Simulation summary

| formula | symmetry | functional | average QTAIM charge of Tl [e] | average QTAIM charge of Sr [e] | average QTAIM charge of Mn [e] | average QTAIM charge of O [e] |
|---|---|---|---|---|---|---|
| TlSr2MnO5 | P4/mmm, No. 123 | r2SCAN+U | 1.37 | 1.60 | 1.82 | -1.28 |